Calculations on monoclinic ordered B2CSe0.75S0.25 (space group C2) with DD-r2SCANH yield a calculated energy gap of 1.83 eV.
Calculations on the (100) facet of monoclinic Pd4Au3In2 intermetallic (space group C2/m) (t_film = 8.3 Å) with r²SCAN yield a surface formation energy of 1.30 J/m^2.
With HSE, we obtain for orthorhombic Cd3STe2 (100) (space group Imm2) (t_film = 11.1 Å) an ionization energy of 5.97 eV.
Calculations on monoclinic SnY4SbSe2 (space group P2/m) with r2SCAN+SOC yield a V/N of 27.2 A^3/atom.
Calculations on Ge_Ru⁰ in tetragonal Ru2LaGeP (space group I4mm) (25-atom cell, chemical potentials of the pure elements) with GGA-PBEsol yield a defect formation energy of 2.51 eV.
With PBE0, we obtain for a neutral F vacancy in CsHgBiF6 (space group P312) (27-atom cell) (remark: doubtful: the result may have an error that comes from the set-up or the analysis) a largest local magnetic moment (spin contribution) of 0.245 μ_B.
Calculations on orthorhombic SrPdAg intermetallic (space group Imma) with HSE yield a V/N of 22.3 A^3/atom.
Calculations on a two-dimensional structure of CdI2-type silicon disulfide (2 monolayers) with r2SCAN+rVV10 yield an ionization energy of 6.76 eV.
Calculations on BaRh6Si4 (space group P-6m2) with GGA-PBEsol yield an elastic tensor component C33 of 287.2 GPa, an elastic tensor component C44 of 101.4 GPa and a Poisson's ratio (Hill) of 0.303.
With DFT-LDA, we obtain for V_Hf⁰ in trigonal hafnium triiodide (space group P-31m) (I-rich case, periodic cell with 24 atoms) (remark: doubtful: it includes the strain energy of another functional's geometry) a defect formation energy of -4.30 eV.
With GGA-PBEsol, we obtain for V_O⁰ in tetragonal La2Y2O (lanthanum yttrium oxide) (space group P4/mmm) (30-atom cell, chemical potentials of the pure elements) a defect formation energy of 6.49 eV.
With HISS, we obtain for the (100) facet of tetragonal V8N (vanadium nitride) (space group P4_2/mnm) (t_film = 17.2 Å) (remark: doubtful: it includes the strain energy of another functional's geometry) a surface formation energy of 3.14 J/m^2.